Computed values

1. Hf2TaVS4Se4 (No. 12): rVV10 (remark: doubtful: the cell and its end members may not have kept one structure) energy of mixing from HfTaS2Se2 and HfVS2Se2 in the P2/m structure -16.46 meV/atom